{"compound": "La8CoPt2", "space_group": "C2/m", "method": "r²SCAN", "average La Bader charge [e]": 0.71, "average Co Bader charge [e]": -1.59, "average Pt Bader charge [e]": -2.06}